Computed values

## Y₃SbSe₂ (space group No. 164)
r2SCAN+rVV10 results
DOS at the Fermi level: 0.39 per eV per atom

## Mg₁₀FeO₁₁ (space group No. 2)
r2SCAN+U results
Weiss constant θ: -1.2 K

## Ti₄Mn₃Ru (space group No. 123)
DFT-r2SCAN results
ε_2 at 0.5 eV excluding the intraband (Drude) term: 61
ε_2 at 0.75 eV excluding the intraband (Drude) term: 43
ε_2 at 1 eV excluding the intraband (Drude) term: 32
ε_2 at 1.25 eV excluding the intraband (Drude) term: 29
ε_2 at 1.5 eV excluding the intraband (Drude) term: 24
ε_2 at 2 eV excluding the intraband (Drude) term: 21

## CrTeSe₄ (space group No. 12)
r2SCAN+rVV10 results
average Cr Bader charge: 1.25 e
average Te Bader charge: 0.92 e
average Se Bader charge: -0.54 e

## Cs4Zn3F10 (space group Cmce)
r2SCAN shifted to the HSE06 gap results
real part of the refractive index for E ∥ a at 589 nm: 1.52
b-axis refractive index at 589 nm: 1.53
refractive index n_c at 589 nm: 1.52

## BaLa₂Mg₃ (space group No. 123)
DFT-r2SCAN results
ε_2 at 3 eV excluding the intraband (Drude) term: 8.4
ε_2 at 5 eV excluding the intraband (Drude) term: 4.1

## Sr3Ir3Zn (space group Cmcm)
DFT-r2SCAN results
magnetization: 0.013 T
electron spin polarisation at ε_F: 16 %

## MnNi4Pt (space group F-43m)
DFT-r2SCAN results
Mn 3d orbital occupancy per atom: 5.6
occupied Mn 3d band centre relative to E_F: -2.71 eV
Ni 3d orbital occupancy per atom: 8.8
occupied Ni 3d band centre relative to E_F: -2.09 eV
Pt 5d orbital occupancy per atom: 9.1
occupied Pt 5d band centre relative to E_F: -3.45 eV

## Na₃Pa₂TaN₆ (space group No. 12)
r2SCAN shifted to the HSE06 gap results
photon energy at which the direct absorption coefficient reaches 1 μm⁻¹: 3.07 eV
calculated absorption edge offset above E_g: 0.44 eV
photon energy at which the direct absorption coefficient reaches 10 μm⁻¹: 3.38 eV
absorption coefficient at 589 nm from direct transitions: 0.00 per μm
theoretical maximum power conversion efficiency of a 0.5 μm thick solar cell from direct absorption: 3.4 %

## Ba₄Ag₄Si₂Te₉ (space group No. 55)
r2SCAN+rVV10 results
hole effective mass along c: 0.31 m0
hole effective mass along the b axis: 0.33 m0
effective hole mass parallel to a: 0.40 m0

## Zr₄RuCu (space group No. 123)
DFT-r2SCAN results
mean atomic volume: 19.3 Å^3/atom

## Sc2HfZr4 (space group R3m)
DFT-r2SCAN results
stiffness matrix element C11: 148 GPa
stiffness matrix element C12: 54.3 GPa
stiffness matrix element C13: 49.0 GPa
stiffness matrix element C33: 147 GPa
stiffness matrix element C44: 38.9 GPa
stiffness matrix element C14: 2.1 GPa